Calculated properties

Crystal & Symmetry & System & Method & Remark & Result \\
\hline
amorphous indium gallium zinc oxide with an atomic ratio of In:Ga:Zn = 2:3:1 & - & O atom (bonded to 3 Ga at 1.91 to 1.96 Å), pristine structure from quench run 4 & LAK on r²SCAN geometries & such values missed their lab check; a learned potential made the glass; the sign means little, as η is near 1 & ¹⁷O NMR quadrupolar coupling parameter C_Q 3.95 MHz \\
ordered Hf$_{0.5}$Zr$_{0.5}$O$_2$ & Pc, #7 & N$_\text{O}$–Ga$_\text{Hf}$ complex, polar orthorhombic phase, Hf and Zr in alternate (001) planes, charge +1, spin 1/2, on the O site with 2 Hf and 1 Zr at a mean 2.11 Å, about C1 symmetry, nucleus: O with 2 Zr at 1.97 to 2.04 Å, 2.79 Å from the atom with the most spin & HSE06 & - & ¹⁷O A-tensor eigenvalue of smallest magnitude -2.31 MHz; ¹⁷O principal hyperfine coupling constant (middle by magnitude) -2.48 MHz; ¹⁷O principal hyperfine coupling constant (largest in magnitude) -11.8 MHz; core correction A$_{1c}$ to the ¹⁷O Fermi-contact hyperfine coupling 2.30 MHz \\
a shorted capacitor of polar (Pca21) Hf0.5Zr0.5O2 (001) between RuAl(110) electrodes & - & 8 cation planes thick, ordered alloy, CsCl-type RuAl strained to fit the film, abrupt single-domain model, polarization counted from cubic fluorite, with 1/2 O added and 1/2 H added for each outermost cation at its top interface, polarized toward the top interface & r²SCAN+rVV10 & not checked against measurements & bulk-normalized out-of-plane polarization at the film's midplane 103 % \\
amorphous ternary oxide containing gallium and zinc in a mole ratio of 1 to 1 & - & O atom (neighbours Ga at 1.81 Å (which has 4 O), Ga at 1.84 Å (4 O), Zn at 2.16 Å (4 O)), quenched sample no. 1, free of defects, convolved with a 1 eV broadening function, energies calibrated on the observed peak of ZnO & r²SCAN with a full core hole & not checked against measurements; a learned potential made the glass & peak absorption cross section at the oxygen K edge (1st peak out of 4) 0.97 Mb; O K-edge XAS peak cross-section (peak 2 of 4) 1.08 Mb; maximum cross-section of the 3rd of 4 peaks in the O K-edge absorption spectrum 0.42 Mb; σ$_{peak}$ (O K-edge, peak 4 of 4) 0.41 Mb \\
bare monoclinic HfO2(-111) & - & Si atom (bonded to 2 H and N, and to O of the surface) of intact adsorbed trisilylamine, coverage 0.76 per nm² & r²SCAN ΔSCF on r²SCAN+rVV10 geometries & not checked against measurements; at best metastable, as a reacted form is lower & ΔBE(Si 2p3/2) vs. Si bonded to 3 H and N in SiH$_3$(NSi$_2$H$_6$)(g) -1.05 eV; initial-state Si 2p3/2 CLS vs. Si bonded to 3 H and N in gas-phase SiH$_3$(NSi$_2$H$_6$) 0.46 eV; screening contribution to the Si 2p3/2 CLS relative to gas-phase SiH$_3$(NSi$_2$H$_6$) (Si bonded to 3 H and N) -1.51 eV \\
a-HfO$_2$ on a-SiO$_2$ & - & O vacancy with added 2 H (charge -2; 1.1 Å into the amorphous HfO2 from the interface; nearest its centre are H at 0.9 Å, H at 1.1 Å and Hf at 1.6 Å) in a stack & PBEsol on HSE06 geometries & atoms' shifts narrowly missed their lab check; one small model of the interface & initial-state shift in the 1s binding energy of one oxygen atom caused by the defect centered 3.0 Å away -0.74 eV; initial-state shift in the 4f binding energy of one hafnium atom caused by the defect centered 3.0 Å away -0.31 eV; defect-caused initial-state shift of the O 1s binding energy averaged over the 2 atoms 3.1 Å from the defect's center that form the 3rd highest-valued of 3 sorts there -0.62 eV; defect-induced O 1s XPS binding energy shift in the initial-state approximation for an atom located 3.1 Å from the center of the defect, ranked 2nd of the 3 types there in descending order of value -0.54 eV; initial-state contribution to the defect-induced O 1s binding-energy shift ΔE$_B$ of an individual atom 3.1 Å from the defect center (algebraically largest of 3 distinct shifts at that distance) -0.36 eV; initial-state shift in the 1s binding energy of one oxygen atom caused by the defect centered 3.2 Å away -0.76 eV \\
hexagonal La$_2$O$_3$ & P-3m1, #164 & Y$_\text{La}$–Ge$_\text{La}$ complex, charge -3, atom: Y with 7 O at 2.16 to 3.07 Å, part of the defect & HSE06 ΔSCF on r²SCAN geometries & such values missed their lab check, which had only other elements & Y 3d binding energy minus that of yttrium substituting for lanthanum in charge state 0 -0.78 eV \\
zincblende GaAs & F-43m, #216 & Mg$_\text{Ga}$–As$_\text{Ga}$ complex, minimum-energy configuration at every charge state & r²SCAN & - & min eig(P$_{ij}$), elastic dipole tensor, q = -1, E$_F$ − E$_{VBM}$ = 0 (positive for expansion) 4.8 eV; middle of the three eigenvalues of the elastic dipole P, charge state q = -1, Fermi level pinned at the VBM, P > 0 for expansion 9.4 eV; elastic dipole tensor, max. principal value (q = -1, E$_F$ at VBM, > 0 for expansion) 10.2 eV \\
clean TaC(100) surface with an adsorbed Ni_5 cluster & - & putative global minimum, unreacted with the surface & RPBE & the same calculation in r2SCAN+rVV10 missed its lab check & cluster binding energy per atom vs. separated adatoms on the surface (positive = bound) 0.66 eV; ΔE for detaching one adatom to infinite separation on the surface 0.62 eV; energy per atom relative to the bulk metal 0.48 eV; cohesive energy per atom of the adsorbed cluster, including its bonding to the surface, vs. free atoms (positive = bound) 3.65 eV; fragmentation energy into adsorbed clusters of 3 and 2 atoms 0.70 eV \\
Pt(001)/P4mm-BaTiO$_3$(001)/Pt(001) junction in short circuit & - & 17 cation planes thick, terminated by BaO, fcc platinum strained to the film, atomically sharp single-domain model, La in place of all outermost cations at the top interface, polarized away from the top interface, planes counted from the interface the polarization leaves & r²SCAN+rVV10 & not checked against measurements & LDOS at E$_F$ (cation plane 13) 2.6e-06 per eV per cation; LDOS at E$_F$ (cation plane 14) 0.00064 per eV per cation; LDOS at E$_F$ (cation plane 15) 0.00013 per eV per cation; LDOS at E$_F$ (cation plane 16) 0.0091 per eV per cation; LDOS at E$_F$ (cation plane 17) 0.011 per eV per cation \\
P on Si's site with added H near the interface of Si3N4 on Si(001) & - & 1.2 Å into the Si from interface 1 & HSE06 & one site in one model & total spin magnetisation in charge state 0 0.00 Bohr magnetons \\
amorphous ternary oxide containing gallium and zinc in a mole ratio of 2 to 1 & - & O atom (neighbours Ga at 1.86 Å (which has 4 O), Ga at 1.92 Å (5 O), Zn at 1.97 Å (5 O), Zn at 2.16 Å (3 O); 3.04 Å from the defect) at an O vacancy with one H 2.0 Å away (charge -1; as H on metal; the missing O was bonded to 2 Ga and 2 Zn; the metals nearest to the vacant site are Ga at 1.5 Å, Zn at 1.6 Å, Ga at 2.0 Å, Zn at 2.7 Å and Zn at 2.8 Å) & LAK ΔSCF on r²SCAN geometries & not checked against measurements; a learned potential made the glass; metals trap two of the electrons; without the cell's charged background, about 0.2 eV higher per unit of positive charge & O 1s BE shift vs. mean O BE of the defect-free film -0.22 eV \\
bixbyite In$_2$O$_3$ & Ia-3, #206 & Tc$_\text{In}$, indium site having 6 oxygen neighbours, mean distance 2.19 Å, excess of spin-up over spin-down worth 1 μB at charge +3 and 2 μB at charge +2 & HISS & such values missed their lab check & photoluminescence linewidth at 0 K for recombination of a conduction-band electron with the defect in charge state +3 0.54 eV \\
Ge(100)-(2×1), with one H on each dimer atom & - & etch step (*Ge)2GeF2 + HF(g) + NH3(g) → (*Ge)GeF3 + *GeH + NH3(g) (HF breaking the Ge-Ge back bond, with NH3 as the proton's relay; once the site has reacted with 1 HF), 1.28 nm² cell & HSE06-D3(BJ)//r²SCAN+rVV10 with a ωB97M-V cluster correction & r2SCAN+rVV10 missed its lab check on barriers & ΔE‡ relative to the adsorbed reactants 1.58 eV; ΔE$_{TS}$ vs. isolated reactants 0.52 eV; reverse barrier height measured from the adsorbed product state 0.90 eV \\
Pd_Si in δ-Ni$_2$Si(100) (Ni termination, depth 3.1 Å) & - & indexed with b < a < c & BEEF-vdW on rescaled rev-vdW-DF2 geometries & the same calculation in rev-vdW-DF2 missed its lab check on pure metals; a whole plane shifted sideways, so it may depend on the slab's size & segregation energy relative to the equivalent site 3.5 Å below the surface (negative if this site is favored) -0.03 eV \\
amorphous SiOCN (hydrogen content 11 at.%, cell composition Si$_{40}$O$_{40}$N$_{18}$C$_{10}$H$_{14}$) & - & reaction Si-N + HBr → Si-Br + H-N of one molecule with one Si-N bond, single representative bond, d(Si–N) = 1.74 Å, attacked Si bonded to 3 O + 1 N, leaving N to 1 H + 2 Si at 107° and 139° from the bond & rev-vdW-DF2 on r²SCAN+rVV10 geometries & the same calculation in r2SCAN+rVV10 missed its lab check on reaction energies; the glass is a bond-switching model; the attacked bond doesn't fully break & reaction energy relative to the gas-phase molecule and the pristine glass (negative = exothermic) 1.02 eV \\
solid Fe(C17H29)(C7H19Si2) (C17H29 has SMILES CC(C)(C)c1cc(C(C)(C)C)[c-](C(C)(C)C)c1, C7H19Si2 has SMILES C[Si](C)(C)[CH-][Si](C)(C)C) & - & molecular crystal, space group P21/c, 4 formula units per primitive cell & rev-vdW-DF2 & this method missed its lab check on differences between like compounds; this functional's sublimation energies depend on the pseudopotentials & E$_{sub}$ (no ZPE or thermal corrections) 141.8 kJ/mol; enthalpy of sublimation at 298 K, estimated as the static sublimation energy minus 2RT 136.9 kJ/mol; rigid-molecule static sublimation energy (in-crystal molecular geometry) 145.3 kJ/mol; ΔE$_{intra}$ (crystal conformation → relaxed gas-phase conformation) -3.5 kJ/mol \\
rearranged form of hydroxylated tetragonal SrTiO3(001), SrO-ended, with OH that bridge two Sr and lattice OH, after replacing 0.8 OH per nm² by Br & - & reaction OH(surface) + HBr(g) → Br(surface) + H2O(g), 1.21 nm² cell & RPBE//r²SCAN+rVV10 & not checked against measurements & mean reaction energy between zero coverage and this coverage -1.17 eV \\
ferroelectric orthorhombic (Pca2_1) ZrO$_2$(001) sandwiched between WSi$_2$(110) electrodes under short-circuit conditions & - & 8 cation planes thick, tetragonal WSi2 strained to fit the film, abrupt single-domain model, polarization counted from cubic fluorite & PBEsol on r²SCAN+rVV10 geometries & the same calculation in HSE06 missed its lab check; the electrode is strained by up to 7.2% & electron barrier height for polarization directed away from the interface 1.00 eV; E$_C$ − E$_F$ at the interface that the polarisation points towards 2.00 eV; Φ$_p$ (P pointing toward the interface) 1.86 eV \\
near-interface V_O–N complex for SiO$_2$ on Si$_{0.75}$Ge$_{0.25}$(001) pseudomorphically strained to Si & - & 0.3 Å from interface 1 on the Si$_{0.75}$Ge$_{0.25}$ side & HISS & one site in one model; a metastable level in HSE06; the defect moves or rebonds away from this site; the same calculation in HSE06 missed its lab check & trap energy E$_T$ − E$_V$ for the +1/0 transition, with respect to the Si$_{0.75}$Ge$_{0.25}$ valence band 0.38 eV \\
a Ge vacancy near the interface of GeO2 on Ge(001) & - & 0.9 Å into the Ge from interface 1, at a site bonded to 2 Ge + 2 O & HSE06 & one site in one model; one charge is only metastable; the defect moves or rebonds away from this site; includes a wider rearrangement of the stack; the carrier is trapped on other atoms nearby; not converged with the cell's size; this method missed its lab check; includes rebonding & charge transition level above the Ge VBM for -1 → 0, at the fixed geometry of the initial charge state -0.36 eV; Franck-Condon relaxation energy in charge state 0 after the vertical transition from -1 1.41 eV; ΔQ = (Σ m$_i$ ΔR_i²)^½ between charge states 0 and -1 18.8 amu^½ Å \\
Ni(Me-amd)2 adsorbed on Ni/Si-terminated NiSi(111) precovered with 2.6 H per nm² & - & 1.54 nm² cell, Me-amd: N,N'-dimethylacetamidinate & rev-vdW-DF2 & this method missed its lab check on clean surfaces & adsorption energy E$_{ads}$ (negative = bound) -4.50 eV; ΔΔE_ads vs. clean surface (positive = weaker binding) 0.37 eV \\
Al & Fm-3m, #225 & F-N complex (off-center substitutional F at the Al site, interstitial N), separated by 2.74 Å, 1 host atom adjacent to both, 3 Al around F, 4 Al around N, 108-site supercell & RPBE on rescaled r²SCAN geometries & not checked against measurements; may include binding to the vacancy beside F; the interaction reaches far, so further shells and periodic images may matter & E$_{bind}$ (> 0 attractive, < 0 repulsive) 0.276 eV \\
bare (111)-oriented palladium surface & - & ordered monolayer of the thiol C10H5F17S (R-SH → RS* + ½ H2, R = 1H,1H,2H,2H-perfluorodecyl) & r²SCAN+rVV10 on rev-vdW-DF2 geometries & not checked against measurements; r2SCAN+rVV10's magnetism here may be an artefact; a small difference, which magnifies errors & incremental reaction energy per added molecule (2.54 → 3.05 nm⁻², negative if exothermic) -2.5 eV; incremental reaction energy per added molecule (3.05 → 3.81 nm⁻², negative if exothermic) -2.0 eV \\
amorphous HfO$_2$ capacitor with TiN(111) electrodes and 5.2 excess O atoms per nm² & - & O atom (bonded to 2 Hf at 2.06 to 2.33 Å and 3 Ti at 2.22 to 2.36 Å; 1.4 Å outside the electrode's outer plane) in a stack & r²SCAN & one small model of the interface; the stack has a lower, rebuilt form & Bader partial charge q of oxygen (ground state) -1.43 e \\
gaseous AsOBr3 & - & name: tribromooxoarsenic & binary-encounter-Bethe (BEB) theory on G0W0 levels//ωB97X-D3(BJ) & not checked against measurements & electron energy at the peak of the ionisation cross section 68 eV \\
Bi substituting for Ru in amorphous Ru$_{50}$Ta$_{50}$ & - & site-averaged & RPBE on r²SCAN geometries & not checked against measurements; a learned potential made the glass; some hops differ from the host atom's; only 1 site gave a value; sites were chosen for an easy hop of the host's atom & impurity–vacancy binding energy with a neighboring V_Ru (positive values mean attraction) 0.41 eV \\
the reaction Ni(CH3N(CH3)CH2CHN(CH3)CH3)Cl2* → NiCl2* + CH3N(CH3)CH2CHN(CH3)CH3* on Al-terminated NiAl(100) & - & - & rev-vdW-DF2 & this method puts whole depositions too far uphill & reaction energy at infinite separation of the adsorbed species -0.33 eV \\
amorphous ternary oxide containing indium and zinc in a mole ratio of 2 to 1 & - & O atom (neighbours In at 2.03 Å (which has 4 O), In at 2.05 Å (4 O), In at 2.17 Å (6 O); 2.59 Å from the defect) at an O vacancy (charge +2; the missing O was bonded to 4 In; nearest metals In at 2.4 Å, In at 2.5 Å, In at 2.5 Å, In at 2.7 Å and Zn at 3.5 Å), 1 eV broadening, energies calibrated against the measured ZnO peak & r²SCAN with a full core hole & such values missed their lab check; a learned potential made the glass & O K-edge absorption onset at a cross section of 0.25 Mb 530.96 eV; O K-edge absorption centroid position in the 528–548 eV window 538.26 eV; O K-edge XANES peak energy (peak 1 of 3) 535.4 eV; O K-edge photoabsorption peak location (no. 2 of 3) 539.7 eV; energy position of peak 3 of 3 in the O K-edge absorption spectrum 546.3 eV \\
reaction Hf(CH3O)(MeCp)2(CH3)* → Hf(MeCp)2(CH3)* + CH3O* on Hf/N-terminated HfN(100) & - & - & r²SCAN+rVV10//rev-vdW-DF2 & this method puts whole depositions too far uphill & reaction energy at infinite separation of the adsorbed species 0.18 eV \\
bare (110)-oriented tungsten surface & - & C atom (bonded to 2 H, N and C) of intact adsorbed BuNH2, 0.88 nm⁻² coverage & r²SCAN ΔSCF on r²SCAN+rVV10 geometries & its lab check passed, but had no case like this & C 1s binding energy (referenced to the Fermi level, calibrated to one measured line) 285.98 eV \\
reaction Ru(acac)2(CO)2* + O* → Ru(acac)2(CO)* + CO2* on Ru(0001) precovered with 7.5 O per nm² & - & 1.59 nm² cell, acac: acetylacetonate & harmonic transition-state theory on r²SCAN+rVV10//rev-vdW-DF2 & the same calculation in rev-vdW-DF2 missed its lab check on clean surfaces' barriers; only an estimate, as no saddle converged; may be too fast, as any rise to the separated fragments isn't counted & common logarithm of the rate constant of the forward reaction in s⁻¹ per site, at 200 °C and unit coverages -7.8; common logarithm of the rate constant of the forward reaction in s⁻¹ per site, at 300 °C and unit coverages -4.2; common logarithm of the rate constant of the forward reaction in s⁻¹ per site, at 400 °C and unit coverages -1.6 \\